First-principles data

1. SnTa5 in Cmmm, orthorhombic: DFT (r2SCAN) mean atomic volume 18.4 A^3/atom
2. NiCoAs4 in P2/m, monoclinic: DFT (r2SCAN) mean atomic volume 15.8 A^3/atom
3. L11 PdAg in R-3m: derived from r²SCAN and from the RPA on the volume (on r²SCAN's orbitals) relative shrinkage in the random-phase approximation (RPA) 0.5 %
4. GaV5C2 in Amm2, orthorhombic, nonmagnetic calculation: DFT (r2SCAN) enthalpy of formation -0.42 eV/atom